compound	symmetry	case	theory	remark	result	measured
SiC	P6̄m2	2D form, 2 ML	rev-vdW-DF2	doubtful	ionization potential (IP) 5.36 eV	SiC (phase not stated): ionisation energy 6.5 eV (approximate value)
PtPdSi₂(100)	Pmn2₁	slab thickness = 10.6 Å	PBE	-	workfunction 4.84 eV	-
Na₂CdSnS₄(001)	I4̄2m	slab thickness = 13.1 Å	PBEsol	-	mean nearest-neighbour distance 2.555 Å; vertical distance between the film's topmost and bottommost nuclei 12.74 Å; minimum interatomic distance 2.390 Å	-
ordered In₀.₅Al₀.₃₇₅Ga₀.₁₂₅Se₀.₅Te₀.₅	-	2D form	PBE	doubtful: the cell and its end members may not have kept one structure	mixing energy relative to isostructural InGaSeTe and InAlSeTe sheets -3.319 meV/atom	-